## Rh2GeSi in Pmn21
PET-OMat-S (machine-learned potential) results
bulk modulus: 172 GPa

## tungsten diselenide (WSe2) in P6_3/mmc, No. 194, neutral Se monovacancy (VSe), biaxially strained by -4.5% in the (0001) plane, supercell of 24 atoms, selenium-rich
PBE+D3(BJ) results
formation energy: 2.4 eV